| compound | case | theory | remark | result |
|---|---|---|---|---|
| decomposition of surface-bound Ru(cyclo-CH₂CHCHCHCHCH)(CO)₃ to adsorbed Ru(CO)₃ and adsorbed cyclo-CH₂CHCHCHCHCH on ruthenium (0001) | - | optB88-vdW//rev-vdW-DF2 | the same calculation in rev-vdW-DF2 missed its lab check; the saddle is mainly another motion than the bond's breaking | activation energy from the adsorbed reactant 0.00 eV |
| reaction Sc(cyclo[CCHCHCHCH])(Cp)* → Sc(Cp)* + cyclo[CCHCHCHCH]* on Al/Sc-terminated Al3Sc(111) | - | optB88-vdW//rev-vdW-DF2 | this method puts whole depositions too far uphill | reaction energy relative to isolated adsorbed species, without coadsorbate interactions 0.48 eV |
| cyclo[C(CH2CH3)(SiH3)CHCHCHCH] adsorbed on Ni/Si-terminated NiSi(010) (axes b < a < c) | - | detailed balance with unit sticking on RPBE//rev-vdW-DF2 | the same calculation in rev-vdW-DF2 missed its lab check on binding energies | log10 k_des (s⁻¹) at 200 °C 10.7; log10 k_des (s⁻¹) at 300 °C 12.4; log10 k_des (s⁻¹) at 400 °C 13.6 |
| Hf₀.₅Zr₀.₅O₂:Al (Pca2₁, 6.25% cation-site substitution, 1.56% of O sites vacant for charge balance) | Hf₁₅Zr₁₅Al₂O₆₃ SQS (one configuration), (001) film strained biaxially by -1%, collective polarization reversal, anions crossing the cation planes, Pbcm-mediated | PBEsol | not checked against measurements | transition-state energy for polarization switching, relative to the initial polar state 135.6 meV per formula unit; energy of the switched state referenced to the as-built state, dopants staying on the same sites 11.7 meV per formula unit; ferroelectric polarization Ps along c, half of the total reversal 2P_s 70.6 μC/cm² |
| gas-phase reaction SiH3(nBu) → SiH3 + nBu | - | a collision-limit estimate on ωB97M(2)//PBE0-D3(BJ) | not checked against measurements | log10 of an upper bound on the high-pressure rate constant in s⁻¹ at 200 °C -20.7; log10 of an upper bound on the high-pressure rate constant in s⁻¹ at 300 °C -13.7; log10 of an upper bound on the high-pressure rate constant in s⁻¹ at 400 °C -8.8 |
| baddeleyite (ZrO₂) | Nᵢ | r2SCAN | the guest may have taken a host atom's site | net atomic charge of N from Bader analysis, defect charge state -3 -1.60 e |
| otherwise H-covered Si(001) with a (2×1) reconstruction | reaction C2H2(g) → C2H2* (addition to dangling bonds; one C atom bonds to each site) at the two atoms of one dimer (bare Si and bare Si), periodic surface cell, 2.36 nm² | r²SCAN+rVV10 | this method missed its lab check on barriers; no saddle was found; the barrier from the intact adsorbed state is unknown | activation barrier relative to the start of the reaction pathway 0.00 eV |
| an O vacancy near the interface of amorphous HfO2 on amorphous Al2O3 | 1.9 Å into the amorphous Al2O3 from interface 1, total charge 0, reaction: the O vacancy + H2 → 2 H on its cations | r²SCAN + harmonic transition-state theory | one path at one site in one model; only H's modes are counted; no tunnelling; not checked against measurements | forward H/D kinetic isotope effect at 125 °C 3.0; forward H/D kinetic isotope effect at 400 °C 2.4; reverse H/D kinetic isotope effect at 125 °C 2.3; reverse H/D kinetic isotope effect at 400 °C 1.8 |